AlTaN2O in P4mm (at 10 GPa) was studied in HSE12s+SOC, where its elastic constant C13 equals 114.4 GPa, its elastic constant C33 equals 100.3 GPa, its elastic constant C44 equals 25.53 GPa, its Poisson's ratio (Hill average) equals 0.307, its longitudinal speed of sound in a polycrystal equals 5.559 km/s and its transverse speed of sound in a polycrystal equals 2.936 km/s. MgCd$_{2}$Zn$_{2}$O$_{5}$ in #119 (-0.8% (001) biaxial strain) was studied in SCAN+rVV10, where its volume equals 13.3 Å³ per atom. Within rev-vdW-DF2, V$_{2}$Sn$_{3}$S$_{6}$Se$_{4}$ in #156 (+3% uniaxial deformation along [11-20]) is found to have a net moment of 0.14 μB per atom. Within r2SCAN, La4GeSi3 in Pmm2 (-0.75% biaxial strain in the (001) plane) is found to have a volume of 25.9 Å³ per atom. TaMo$_{2}$B$_{2}$ in #127 (+0.8% (001) biaxial strain) was studied in PET-OMat-S (machine-learned potential), where its energy relative to the unstrained cell equals 2.359 meV/atom and its mean in-plane stress, positive in tension equals 3.903 GPa. W$_{3}$TiC$_{2}$Ge$_{2}$ in #156 (at the lattice parameters of Nb$_{3}$TiC$_{2}$Ge$_{2}$) was studied in PET-MAD-S 1.6 (machine-learned potential), where its elastic constant C44 equals 98.10 GPa, its Poisson's ratio (Hill average) equals 0.275, its longitudinal speed of sound in a polycrystal equals 4.563 km/s, its transverse speed of sound in a polycrystal equals 2.542 km/s and its elastic Debye temperature equals 349.8 K. CsScMnI$_{6}$ in #149 was studied in MS1, where its largest spin moment on one atom equals 4.507 μB. Within r2SCAN, Ag2HgSnSTe3 in Cm (+1.6% biaxial strain in the (010) plane) is found to have a volume of 31.9 Å³ per atom. KAgMnCl$_{6}$ in #149 was studied in PBEsol (remark: doubtful), where its mean electron mass equals 4.27 electron masses. MnAu$_{3}$ in #139 was studied in MACE-MPA-0 (machine-learned potential) (remark: not the ground state; without LO-TO splitting), where its top optical phonon equals 150 cm⁻¹. Within PBEsol, LaAuCu$_{2}$ in #38 is found to have a volume of 18.6 Å³ per atom. Within PBEsol, Mn5Ni in P-62m is found to have a bulk modulus of 303 GPa.